First-principles data

According to DFT (r2SCAN), Hf2AuB2 (Cmmm) has a mean atomic volume of 13.7 Å^3/atom. According to DFT (LDA), CsScCdI6 (P312, no. 149) has an elastic tensor component C33 of 12.42 GPa, an elastic tensor component C44 of 5.62 GPa, a Voigt-Reuss-Hill Poisson ratio ν_VRH of 0.364, a polycrystalline P-wave velocity of 2.097 km/s, a transverse elastic wave velocity in the polycrystal of 0.970 km/s and an elastic-constant Debye temperature T_D of 91.69 K. At the hybrid DFT (HSE06) level, BeAl2Se4 (I-4, no. 82) shows a calculated band gap of 3.36 eV. At the B1WC level, PbMgZn2Se2Te2 (Cm) (on the lattice of PbZn2CdSe2Te2) shows a calculated min. direct gap of 2.261 eV. At the DFT (PBEsol) level, MgRuTe (F-43m) shows an elastic tensor component C44 of 20.35 GPa, an orientationally averaged unscreened plasma frequency of 5.405 eV, a ρ × λ (directional average) of 8.416 10⁻¹⁶ Ω m², a Voigt-Reuss-Hill Poisson ratio ν_VRH of 0.401, a polycrystalline P-wave velocity of 4.346 km/s and a transverse elastic wave velocity in the polycrystal of 1.768 km/s. At the hybrid DFT (HSE06) level, Zn2Sc2Zr (I4/mmm, no. 139) (remark: without LO-TO splitting) shows a highest phonon wavenumber at q = 0 (without LO–TO splitting) of 199 1/cm. At the DFT (r2SCAN) level, In4PAsSb2 (R3m) shows a ΔE_f of -0.27 eV per atom. At the DFT (PBEsol) level, LiLuSeTe (P3m1, no. 156) shows a lowest optical phonon frequency at Γ (imaginary shown as negative) of 82.72 1/cm, an orientationally averaged electronic relative permittivity ε_r,∞ of 6.821, an average κ_L at room temperature of 5.464 W/m·K, a phonon thermal conductivity κ_ph in the plane normal to c at room temperature of 6.916 W/m·K, a lattice contribution to the c-axis thermal conductivity at room temperature of 2.561 W/m·K and a mean phonon thermal conductivity κ_ph at room temperature, excluding phonon-isotope scattering of 5.528 W/m·K. At the hybrid DFT (HSE06) level, ZrRhNiCu (Pmmm, no. 47) (uniaxially strained by +4.5% along [001]) shows a mean atomic volume of 14.3 Å^3/atom. According to DSH, AlGa2PSb2 (I-4m2, no. 119) has a calculated band gap of 1.21 eV. According to SCAN+rVV10, HfTa2V3C6 (P4mm, no. 99) has a calculated band gap of 0.00 eV. According to LDA+SOC, Sc2InAlN4 (P3m1) (remark: without LO-TO splitting) has a highest phonon wavenumber at q = 0 (without LO–TO splitting) of 745 1/cm.